Calculated properties

amorphous SiO2 with 4.1 OH per nm², reaction C4H11O3Si* + H* → Si(nBu)(OH)3 at a full inhibitor layer of butyltrihydroxysilane (bound by Si(nBu)(OH)3 + H* → SiC4H11O2* + H2O; 2.8 per nm²), 1.45 nm² cell / transition-state theory on ωB97M-V//r²SCAN+rVV10 (remark: r2SCAN+rVV10 missed its lab check on layers' densities and losses; one patch of a glass that a learned potential made; the slab has a lower form) / Arrhenius-form activation energy for release of the gaseous product from the surface at 250 °C 1.31 eV / 250 °C desorption rate constant of the gaseous product, as log10(k/s⁻¹) 6.7
β-Si3N4(0001) with 6.0 OH and 6.0 NH per nm², reaction O-H* + RuCpEt(CO)2 → O-Ru(C5H5)(CO)2* + C2H6 (RuCpEt(CO)2 = dicarbonyl(cyclopentadienyl)(ethyl)ruthenium), 1.50 nm² cell, gas at 10 Pa / transition-state theory on r²SCAN+rVV10 (remark: not checked against measurements; the slab has a lower form) / Arrhenius-form activation energy for release of the gaseous product from the surface at 250 °C 0.17 eV / log10 of the product desorption prefactor in s⁻¹ (250 °C) 14.0 / 250 °C desorption rate constant of the gaseous product, as log10(k/s⁻¹) 12.4
amorphous HfO2 surface with an OH density of 6.7 nm⁻², reaction O-H* + WCl5 → O-WCl4* + HCl, surface cell area 1.19 nm², p = 10 Pa / transition-state theory on r²SCAN+rVV10 (remark: not checked against measurements; one patch of a glass that a learned potential made; other bonds change too; with estimated vibrations) / Arrhenius-form activation energy for release of the gaseous product from the surface at 250 °C 0.40 eV / log10 of the product desorption prefactor in s⁻¹ (250 °C) 16.9 / 250 °C desorption rate constant of the gaseous product, as log10(k/s⁻¹) 13.0
amorphous Ta2O5 with 4.7 OH per nm², reaction [C2H3O2]H* + HfCl4 → [C2H3O2]HfCl3* + HCl at a full inhibitor layer of acetic acid (bound by AcOH + OH* → C2H3O2* + H2O; 3.9 per nm²), 1.27 nm² cell, gas at 10 Pa / transition-state theory on ωB97M-V//r²SCAN+rVV10 (remark: not checked against measurements; one patch of a glass that a learned potential made; the slab has a lower form; with estimated vibrations) / Arrhenius-form activation energy for release of the gaseous product from the surface at 250 °C 0.23 eV / 250 °C desorption rate constant of the gaseous product, as log10(k/s⁻¹) 12.8
wurtzite-type CoO(0001) surface with a bridging OH coverage of 5.7 nm⁻² (model of the native oxide of Co), reaction O-H* + HfCl4 → O-HfCl3* + HCl, surface cell area 1.40 nm², p = 10 Pa / transition-state theory on optB88-vdW//r²SCAN+rVV10 (remark: not checked against measurements; other bonds change too; this method nearly closes the oxide's gap; with estimated vibrations) / Arrhenius-form activation energy for release of the gaseous product from the surface at 250 °C 0.33 eV / 250 °C desorption rate constant of the gaseous product, as log10(k/s⁻¹) 12.7
amorphous Al2O3 with 7.2 OH per nm², reaction O-H* + Ta(NMe2)5 → O-Ta(NMe2)4* + HNMe2 (Ta(NMe2)5 = pentakis(dimethylamido)tantalum), 1.11 nm² cell, gas at 10 Pa / transition-state theory on ωB97M-V//r²SCAN+rVV10 (remark: not checked against measurements; one patch of a glass that a learned potential made; other bonds change too; the slab has a lower form) / Arrhenius-form activation energy for release of the gaseous product from the surface at 250 °C 0.85 eV / 250 °C desorption rate constant of the gaseous product, as log10(k/s⁻¹) 10.1
amorphous TiO2 surface with an OH density of 4.1 nm⁻², reaction O-H* + Hf(NO3)4 → O-Hf(NO3)3* + HNO3, surface cell area 1.46 nm², p = 10 Pa / transition-state theory on optB88-vdW//r²SCAN+rVV10 (remark: not checked against measurements; one patch of a glass that a learned potential made) / Arrhenius-form activation energy for release of the gaseous product from the surface at 250 °C 0.77 eV / 250 °C desorption rate constant of the gaseous product, as log10(k/s⁻¹) 10.7